| Formula | Space group | Functional | Remark | Result |
|---|---|---|---|---|
| K2SCl6 | C2/m, monoclinic | HISS | without LO-TO splitting | highest-frequency Γ mode without LO–TO splitting 350 1/cm |
| MgHg2Zn5S8 (magnesium mercury zinc sulfide) | P3m1, trigonal | PET-OMAD-S+D3(BJ) (machine-learned potential) | - | cell volume per atom 20 A^3/atom |
| CaAg2O4 | I41/a | hybrid DFT (HSE06) | - | calculated Eg 2.5 eV |
| Li4GaBr5 (lithium gallium bromide) | I4/m, tetragonal | DFT (PBEsol) | without LO-TO splitting | highest-frequency Γ mode without LO–TO splitting 289 1/cm |